First-principles data

BOC(CH3)(CHC(CH3)(O))* on Ir(211) / rev-vdW-DF2 / d(B_ads–Ir_surf), shortest: 2.13 Å / d(C_ads–Ir_surf), shortest: 2.14 Å / d(O_ads–Ir_surf), shortest: 2.09 Å / intramolecular B–O bond length of the adsorbed species: 1.41 Å / longest O-C bond length in the adsorbate: 1.42 Å / maximum C–C bond distance in the adsorbate: 1.50 Å
orthorhombic Zr3Rh5 in Cmcm, no. 63, r²SCAN geometry, b < c < a setting / HSE06 + Boltzmann transport with a constant relaxation time (remark: the same calculation in r2SCAN missed its lab check on Hall coefficients for a constant mean free path; a component's sign depends on the scattering that is assumed) / ordinary R_H at 295 K (H ∥ a, low-field limit, negative if electron-like): 4.97 ×10⁻¹⁰ m³/C / ordinary Hall effect (OHE) coefficient in a weak b-axis magnetic field at 295 K (negative for electrons): 1.07 ×10⁻¹⁰ m³/C / low-field ordinary R_H (295 K, H ∥ c): 4.16 ×10⁻¹⁰ m³/C / ordinary Hall coefficient R_0 in the weak-field limit at 295 K, averaged over directions (negative for electron-like carriers): 3.40 ×10⁻¹⁰ m³/C
a-SiO2 with an OH site density of 4.1 sites/nm², bis(2,4-dimethylpentadienyl)ruthenium adsorbed on a full inhibitor layer of (dimethylamino)trimethylsilane (bound by SiMe3(NMe2) + H* → SiC3H9* + C2H7N; 2.8 per nm²), surface cell area 1.45 nm², p = 10 Pa / transition-state theory on ωB97M-V//r2SCAN+rVV10 (remark: not checked against measurements; one patch of a glass that a learned potential made; the slab has a lower form; with estimated vibrations) / log10 θ_eq of the intact molecule at 250 °C, neglecting reactions: -9.1
Si-terminated TiSi(210) (lattice constants b < c < a) with adsorbed SiHBr3 / detailed balance with unit sticking on RPBE//rev-vdW-DF2 (remark: the same calculation in rev-vdW-DF2 missed its lab check on binding energies; some starts fell apart, so it may be short-lived) / log10(k_d/s⁻¹) for desorption at 200 °C: 12.5 / log10(k_d/s⁻¹) for desorption at 300 °C: 13.2 / log10(k_d/s⁻¹) for desorption at 400 °C: 13.7
aqueous cleavage of the B-N bond of B(OH)2-NHBH2 (a cluster model of boron nitride) by water (helped by H3PO4), associative pathway, 3 additional explicit waters, etchant concentration 1 mol/L / ωB97M-V/C-PCM//B3LYP-D4 (remark: this method missed its lab check; the change with temperature is unreliable) / common logarithm of the transition-state theory (TST) rate per bond per second in 1 molar etchant at 80 °C: -1.8 / common logarithm of the transition-state theory (TST) rate per bond per second in 1 molar etchant at 160 °C: -0.8
diamond cubic Si in Fd-3m, Au on Si's site next to C on Si's site, charge +1, Cs but nearly C3v symmetry, local vibrational mode: the highest of 2, mainly a stretch of Si-C / r2SCAN / fractional contribution of the defect's carbon atom to the kinetic energy of the mode: 0.78 / fractional contribution to the mode kinetic energy from a Si neighbour 1.93 Å away from the C of the defect: 0.15 / fraction of the mode's kinetic energy on a Si atom 1.96 Å from the defect's C atom (larger fraction of 2 such atoms): 0.03 / lesser of the fractional contributions to the mode kinetic energy from the 2 Si neighbours 1.96 Å away from the C of the defect: 0.03 / angle between ⟨111⟩ and the displacement of the defect C atom: 12 deg
antipolar orthorhombic (Pbca) Hf0.5Zr0.5O2 doped with 6.25 cat.% La, charge-compensated by oxygen vacancies on 1.56% of the O sites, epitaxial constraint: polar phase (001), biaxial strain 0%, orientation of lowest energy for this phase, 1 SQS, Hf15Zr15La2O63 / r2SCAN+rVV10 / effective coordination number around O: 3.4 / average first-shell bond length of O: 2.147 Å
isolated neutral Rh–In atom pair, pair energy minus the sum of the isolated-atom energies, lowest state found / scalar-relativistic PBE0 (remark: not checked against measurements) / interatomic potential energy U(r) at r = 1.4 Å: 42.49 eV / interatomic potential energy U(r) at r = 1.5 Å: 26.62 eV / interatomic potential energy U(r) at r = 1.6 Å: 16.15 eV / interatomic potential energy U(r) at r = 1.8 Å: 4.880 eV / interatomic potential energy U(r) at r = 2 Å: 0.286 eV / interatomic potential energy U(r) at r = 2.2 Å: -1.560 eV
clean MgO(100) slab, C atom (in C3H9Si; bonded to 3 H and Si; one of 3 alike) of reacted SiMe3Cl (split into C3H9Si (on O) and Cl (on Mg)), adsorption density 0.71 nm⁻² / PBEsol ΔSCF on r2SCAN+rVV10 geometries (remark: its lab check passed, but had no case like this; other products may be lower) / C 1s binding energy (referenced to the vacuum level of the adsorbate-free surface, calibrated to one measured line): 288.72 eV
a-InGaZnO4 obtained at a quenching rate of 270 K ps⁻¹, O atom (bonded to 1 Ga and 3 Zn at 1.90 to 2.16 Å), pristine, quenched model 1 / r2SCAN (remark: such values missed their lab check; a learned potential made the glass) / NQCC C_Q for ¹⁷O: -4.43 MHz / electric field gradient asymmetry parameter: 0.52
amorphous InGaZnO_x (In/Ga/Zn molar ratio 4/2/3), O atom (bonded to 2 In and 2 Ga at 1.84 to 2.41 Å), pristine, quenched model 6 / LAK on r2SCAN geometries (remark: such values missed their lab check; a learned potential made the glass) / NQCC C_Q for ¹⁷O: 2.24 MHz
O-deficient site (V_O) with 2 H added, close to the a-HfO2/a-InGaZn4O7 interface, a-HfO2 side of interface 1, d = 1.8 Å / HISS (remark: one site in one model; one charge is only metastable; the passivant doesn't stay bonded at the defect; the same calculation in HSE06 missed its lab check) / (+4/+2) charge transition level above the a-InGaZn4O7 VBM: 3.70 eV
isolated neutral O–Zn atom pair, lowest state found, classical two-body scattering using the repulsive portion of V(R), COM collision energy / scalar-relativistic PBE0 (remark: not checked against measurements) / diffusion cross section at 100 eV: 2.23 Å² / diffusion cross section at 300 eV: 1.27 Å² / diffusion cross section at 1000 eV: 0.617 Å² / diffusion cross section at 3000 eV: 0.279 Å²
reaction of surface-bound MoNCl4 with one hydrogen adatom that leaves MoNCl3 and HCl adsorbed on the Mo/N-terminated (001) face of beta-phase Mo2N / r2SCAN+rVV10//rev-vdW-DF2 (remark: this method puts whole depositions too far uphill) / ΔE_rxn (species adsorbed separately): 0.86 eV
t-Hf0.5Zr0.5O2 (101) slab in vacuum (P42/nmc, 6 cation layers), indexed on a 3.6 × 3.6 × 5.2 Å cell, Hf and Zr in alternate planes, bare, doped with 1 Si for Hf per 45 Å² cell, dopants in the second cation layer / r2SCAN+rVV10 (remark: this method missed its lab check) / Si segregation energy relative to the slab centre (negative if favourable): -0.040 eV per Si
bare W(110), surface W atom (bonded to 10 W, and to O and C of the adsorbate; 0.1 Å above the adsorbate-free surface's top heavy atom) beside intact adsorbed CO, coverage 0.88 per nm² / RPBE ΔSCF on r2SCAN+rVV10 geometries (remark: its lab check passed, but had no case like this) / binding energy of the W 4f7/2 photoemission line (zero at the Fermi level, calibrated using one measured line): 31.40 eV / W 4f7/2 binding energy shift relative to the substrate peak: 0.01 eV